Simulation summary

At the r2SCAN+U level, Rb2LiMoF6 in Fm-3m shows a distance to the next valence band of its spin of 0.01 eV. At the DFT-r2SCAN level, Cu3SbSe4 in P-43m shows an interband ε2 (0.5 eV) of 19, an interband ε2 (0.75 eV) of 16, an interband ε2 (1 eV) of 7.5, an interband ε2 (1.25 eV) of 4.7, an interband ε2 (1.5 eV) of 5.1 and an interband ε2 (2 eV) of 6.6. According to DFT-r2SCAN, orthorhombic Rh5Ru in Cmmm, orthorhombic has a volume of 13.7 Å³ per atom. According to DFT-r2SCAN, trigonal Ni2Mg2Ca3As4 in P-3m1, trigonal has a plasma frequency of 2.94 eV, a rms Fermi velocity of 4.40 ×10⁵ m/s, a resistivity times mean free path of 28.7 ×10⁻¹⁶ Ω m², a lowest plasma frequency of 0.23 eV, a highest plasma frequency of 3.60 eV and a resistivity times mean free path along best axis of 19.2 ×10⁻¹⁶ Ω m². According to r2SCAN+rVV10 shifted to the HSE06 gap, orthorhombic C7H10S2 in Fdd2, orthorhombic has a refractive index at 589 nm (along a) of 1.80, a refractive index at 589 nm (along b) of 1.74 and a refractive index at 589 nm (along c) of 1.77. At the r2SCAN+rVV10 level, Y2TeS2 in P-3m1 shows a mean Bader charge (Y) of 1.99 e, a mean Bader charge (Te) of -1.31 e and a mean Bader charge (S) of -1.34 e. According to DFT-r2SCAN, orthorhombic PdGdGe in Pmmn, orthorhombic has a nearest neighbours (Pd–Ge) of 2.55 Å, a nearest neighbours (Gd–Pd) of 2.96 Å and a nearest neighbours (Gd–Ge) of 3.03 Å. According to DFT-r2SCAN, orthorhombic Au2AgLa in Pmmn, orthorhombic has an interband ε2 (3 eV) of 6.1 and an interband ε2 (5 eV) of 7.1. At the DFT-r2SCAN level, rhombohedral ScNb3P6O24 in R3, rhombohedral shows a nearest neighbours (P–O) of 1.49 Å, a nearest neighbours (Nb–O) of 1.94 Å and a nearest neighbours (Sc–O) of 2.06 Å. According to DFT-r2SCAN, rhombohedral BiAg3S3 in R3c, rhombohedral has an electron density of states mass of 1.3 m_e, an effective density of conduction states at 300 K of 3.5e+19 per cm³, a distance to the next conduction band of 0.31 eV, a hole mass of 0.52 m_e, a hole density of states mass of 0.52 m_e and an effective density of valence states at 300 K of 9.5e+18 per cm³. At the DFT-r2SCAN level, monoclinic GaFe2MnN in C2/m, monoclinic shows a states at the Fermi level per eV per atom of its element (Mn 3d) of 0.41, a states at the Fermi level per eV per atom of its element (Fe 3d) of 0.89, a states at the Fermi level per eV per atom of its element (Ga 4s) of 0.023, a states at the Fermi level per eV per atom of its element (Ga 4p) of 0.16 and a states at the Fermi level per eV per atom of its element (N 2p) of 0.11. At the DFT-HSE06 level, trigonal GaNH2 in P3m1, trigonal shows a theoretical least direct gap of 4.90 eV and a theoretical band gap with spin-orbit coupling of 4.89 eV. At the DFT-r2SCAN level, cubic ZnCuTiSc in F-43m, cubic shows a volume of 16.3 Å³ per atom. According to DFT-r2SCAN, hexagonal Pt2Pd3Ba in P6/mmm, hexagonal has a volume of 19.5 Å³ per atom. According to DFT-r2SCAN, tetragonal InSc in P4/mmm, tetragonal has a states at the Fermi level of 0.54 per eV per atom. At the r2SCAN+U level, SrAcCrO4 in I4mm shows an energy above hull of 0.0 meV/atom, a density of 7.37 g/cm³ and a formation energy with spin-orbit coupling of -3.156 eV/atom. At the r2SCAN+U level, monoclinic UPbNa2Cl8 in P2/m, monoclinic shows a magnetisation of 0.065 T. At the DFT-r2SCAN level, tetragonal TaTi2Ge in P4/mmm, tetragonal shows an interband ε2 (0.5 eV) of 43, an interband ε2 (0.75 eV) of 48, an interband ε2 (1 eV) of 36, an interband ε2 (1.25 eV) of 27, an interband ε2 (1.5 eV) of 24 and an interband ε2 (2 eV) of 22. At the r2SCAN+rVV10 shifted to the HSE06 gap level, orthorhombic Ag2Rb4SbAs in Amm2, orthorhombic shows a theoretical onset above band gap of 0.48 eV, an onset of direct absorption at 10 per μm of 2.48 eV, a direct absorption at 589 nm of 0.48 per μm and an efficiency of an ideal solar cell 0.5 μm thick by direct absorption of 16.9 %. At the DFT-r2SCAN level, hexagonal GaRuSc in P-62m, hexagonal shows a states at the Fermi level per eV per atom of its element (Sc 3d) of 0.56, a states at the Fermi level per eV per atom of its element (Ru 4d) of 0.63, a states at the Fermi level per eV per atom of its element (Ga 4s) of 0.050 and a states at the Fermi level per eV per atom of its element (Ga 4p) of 0.58. According to r2SCAN+rVV10, triclinic C14H20Cl4N2O4U in P-1, triclinic has an electrons per atom (filled shells, N 2p) of 3.5, a band centre from the valence band top (filled shells, N 2p) of -6.79 eV, an electrons per atom (filled shells, H 1s) of 0.7, a band centre from the valence band top (filled shells, H 1s) of -5.67 eV, an electrons per atom (filled shells, U 6d) of 1.8 and a band centre from the valence band top (filled shells, U 6d) of -2.89 eV. At the r2SCAN+rVV10 level, tetragonal Ag2LiAsSe4 in I-4, tetragonal shows a quadrupole coupling size (As) of 0.760 MHz, a highest NQR line (As) of 0.380 MHz, a field gradient Vzz (Se) of 48.1 ×10²¹ V/m² and a field gradient's asymmetry (Se) of 0.21. According to DFT-r2SCAN, orthorhombic ScY3S4 in Cmmm, orthorhombic has a shear modulus of 50.1 GPa, a Young's modulus of 129 GPa, a Poisson ratio of 0.29, a density of 4.50 g/cm³, a hydrostatic bulk modulus of 101 GPa and a universal anisotropy index of 2.4. At the r2SCAN + SOC level, monoclinic C6H18Cl4P2Si in P21/c, monoclinic shows a r2SCAN gap with the coupling of 4.73 eV. According to DFT-r2SCAN, monoclinic Pd8SiSb2 in C2/m, monoclinic has a volume of 16.1 Å³ per atom. According to DFT-r2SCAN, tetragonal SnFe2Mn4Si in P-4m2, tetragonal has a net spin moment (with spin-orbit coupling) of 0.27 μB per formula unit. According to DFT-r2SCAN, tetragonal Al2CuPt2NiTi2 in P-4m2, tetragonal has a plasma frequency of 2.64 eV, a rms Fermi velocity of 2.63 ×10⁵ m/s, a resistivity times mean free path of 19.6 ×10⁻¹⁶ Ω m², a lowest plasma frequency of 1.83 eV, a highest plasma frequency of 2.97 eV and a resistivity times mean free path along best axis of 16.0 ×10⁻¹⁶ Ω m². At the DFT-HSE06 level, monoclinic Nd3O7P in C2/m, monoclinic (remark: 4f levels left out) shows a theoretical band gap of 5.60 eV. At the DFT-r2SCAN level, Sc2PdAl6 in P-3m1 shows a states at the Fermi level per eV per atom of its element (Sc 3d) of 0.95, a states at the Fermi level per eV per atom of its element (Pd 4d) of 0.24 and a states at the Fermi level per eV per atom of its element (Al 3p) of 0.25. At the r2SCAN+rVV10 level, monoclinic AcTl2SbTe4 in P2/m, monoclinic shows a theoretical least direct gap of 0.97 eV and a theoretical band gap with spin-orbit coupling of 0.00 eV. At the DFT-r2SCAN level, hexagonal AlAuCa in P-62m, hexagonal shows a formation energy of -0.70 eV per atom. At the DFT-r2SCAN level, monoclinic AuFeLa4 in C2/c, monoclinic shows an electrons per atom (filled shells, La 5d) of 2.3, a band centre from the Fermi level (filled shells, La 5d) of -1.38 eV, an electrons per atom (filled shells, La 4f) of 0.2, a band centre from the Fermi level (filled shells, La 4f) of -1.14 eV, an electrons per atom (filled shells, Fe 3d) of 6.7 and a band centre from the Fermi level (filled shells, Fe 3d) of -2.16 eV.